With transition-state theory on rev-vdW-DF2//r²SCAN+rVV10, we obtain for the ligand transfer F* + HBr → Br* + HF, which hands Br to the added Zr atom (originally bonded to 6 F) on β-ZrF4(100) with one added ZrF4 unit (simulation cell with a 1.54 nm² cross-section parallel to the surface) (remark: r2SCAN+rVV10 missed its lab check on barriers; the products lie above the transition state) a log10 of the rate of crossing the barrier in s⁻¹ (from the gas at 1 Torr, per free site, 150 °C) of 2.3, a log10 of the rate of crossing the barrier in s⁻¹ (from the gas at 1 Torr, per free site, 250 °C) of 2.3, a log10 of the rate of crossing the barrier in s⁻¹ (from the gas at 1 Torr, per free site, 350 °C) of 2.2, a log10 of the rate constant of crossing the barrier in s⁻¹ (from the adsorbed state, 150 °C) of 8.8, a log10 of the rate constant of crossing the barrier in s⁻¹ (from the adsorbed state, 250 °C) of 9.6 and a log10 of the rate constant of crossing the barrier in s⁻¹ (from the adsorbed state, 350 °C) of 10.1.

With r²SCAN+rVV10, we obtain for a Pbcn HfO2 (111) slab in vacuum (5 cation layers) (hkl for a 4.9 × 5.7 × 5.2 Å cell, ε_biax = -1.5%, bare) (remark: not checked against measurements; it may have no barrier to the lower form; only metastable) an effective coordination number in cation layer 1 (counted from the face with the higher vacuum level) of 5.0, an effective coordination number in cation layer 2 (counted from the face with the higher vacuum level) of 5.8, an effective coordination number in cation layer 3 (counted from the face with the higher vacuum level) of 6.0, an effective coordination number in cation layer 4 (counted from the face with the higher vacuum level) of 6.2 and an effective coordination number in cation layer 5 (counted from the face with the higher vacuum level) of 5.4.

Calculations on the band of the antisymmetric deformation of CH3 bonded to Ga (4 modes per cell) at the reacting site after the step O-SiMe3* + GaMe3 → O-GaMe2* + SiMe4 (earlier: SiMe3(NMe2) binds at O-H and loses NMe2 as HNMe2) on SiO2(101) (α-cristobalite, 4.9 single silanols/nm²) (cell covering 1.6 square nanometres) with PBEsol (remark: not checked against measurements; the product may have lower forms) yield an infrared intensity (per cell, field normal to the surface) of 4.6 km/mol.

Calculations on HfO2:Mg,Ta (3.12 and 6.25 cat%, respectively) in the monoclinic P21/c phase (fully relaxed Hf29Ta2MgO64 supercell, one special quasi-random structure) with r²SCAN+rVV10 yield a mean static permittivity (at fixed strain) of 17.8, a lowest principal static permittivity (at fixed strain) of 14.5, a middle principal static permittivity (at fixed strain) of 18.6 and a highest principal static permittivity (at fixed strain) of 20.3.

With r²SCAN, we obtain for an O atom (neighbours Ga at 1.87 Å (which has 4 O), Ga at 1.88 Å (5 O), Ga at 1.98 Å (4 O); 2.66 Å from the defect) at interstitial H (charge -1; as H on metal; nearest metals Ga at 1.5 Å, Ga at 2.4 Å, Ga at 2.6 Å, Ga at 3.0 Å and Ga at 3.1 Å) in amorphous Ga-Zn oxide (Ga:Zn = 5:1) (remark: such values missed their lab check; a learned potential made the glass; usually not the lowest form at this charge) a quadrupole coupling C_Q of ¹⁷O of 3.73 MHz and a field-gradient asymmetry η of 0.51.

With LAK with a full core hole on r²SCAN geometries, we obtain for an O atom (of a hydroxyl; neighbours Ga at 1.95 Å (which has 5 O), In at 2.12 Å (6 O); H at 0.982 Å; 0.98 Å from the defect) at interstitial H (charge +1; as a hydroxyl; nearest metals Ga at 2.3 Å, Ga at 2.6 Å, In at 2.8 Å, Zn at 2.9 Å and In at 3.0 Å) in a-InGaZnO4 model prepared by cooling at 3 K/ps (remark: such values missed their lab check; a learned potential made the glass; includes a lasting rearrangement of the glass) a shift of the onset of the O K-edge absorption (relative to the same atom without the defect) of 1.89 eV and a shift of the centroid of the O K-edge absorption (relative to the same atom without the defect) of 1.35 eV.

Calculations on ZrSi2 (Cmcm) (C49 structure, axes c < a < b, in tension along [100], other stresses relaxed) with PBEsol (remark: past the first instability in r2SCAN) yield a true tensile stress (at 25% tensile strain) of 21.3 GPa.

With LAK on r²SCAN geometries, we obtain for an O atom (bonded to 4 In; 3.27 Å from the defect) at an O vacancy (charge +2; the missing O was bonded to 4 In; nearest metals In at 2.1 Å, In at 2.2 Å, In at 2.5 Å, In at 2.7 Å and In at 3.0 Å) in amorphous indium gallium zinc oxide with an atomic ratio of In:Ga:Zn = 10:1:1 (remark: such values missed their lab check; a learned potential made the glass; includes a lasting rearrangement of the glass) a quadrupole coupling C_Q of ¹⁷O of 3.31 MHz.

Calculations on an O atom (bonded to 4 In; 3.68 Å from the defect) at interstitial H (charge +1; as a hydroxyl; nearest metals Zn at 2.3 Å, Zn at 2.4 Å, In at 2.7 Å, Zn at 2.9 Å and In at 2.9 Å) in amorphous In-Zn oxide (In:Zn = 2:1) with r²SCAN (remark: not checked against measurements; a learned potential made the glass; without the cell's charged background, about 0.2 eV higher per unit of positive charge; with the core hole its sign may differ) yield an initial-state O 1s binding-energy shift (relative to its element's mean in the defect-free film) of 0.37 eV and an initial-state O 1s binding-energy shift (relative to the same atom without the defect) of 0.10 eV.

Calculations on gaseous AlCl(OMe) (name: chloro(methoxo)aluminium) with G0W0@ωB97X-D3(BJ)//ωB97X-D3(BJ) (remark: not checked against measurements) yield a binding energy of occupied level 7 (counted from the highest, with levels of like energy grouped) of 15.5 eV, a binding energy of occupied level 8 (counted from the highest, with levels of like energy grouped) of 15.7 eV, a binding energy of occupied level 9 (counted from the highest, with levels of like energy grouped) of 16.5 eV, a binding energy of occupied level 10 (counted from the highest, with levels of like energy grouped) of 22.5 eV, a binding energy of occupied level 11 (counted from the highest, with levels of like energy grouped) of 24.8 eV and a binding energy of occupied level 12 (counted from the highest, with levels of like energy grouped) of 30.8 eV.

With PBEsol on rescaled r²SCAN geometries, we obtain for the point defect O_i in hexagonal rhenium (No. 194) (energetically preferred site, O with 4 neighboring Re, referenced to O2 gas) (remark: the same calculation in r2SCAN missed its lab check on heats of solution) a solution energy (without zero-point energy) of 0.09 eV and a solution energy (with zero-point energy from r2SCAN) of 0.17 eV.

Calculations on MoO2Cl2 adsorption on TiN(111) carrying a complete F overlayer in the positions of the next N plane (coverage 1.08 per nm², reacted: split into MoOFCl2 (with F from the surface, unbound) and O (on Ti), 1 Mo-O bond opened) with vdW-DF2 (remark: not checked against measurements; an idealized termination; other products may be lower) yield a reactive adsorption energy from the gas (negative if exothermic) of -0.95 eV.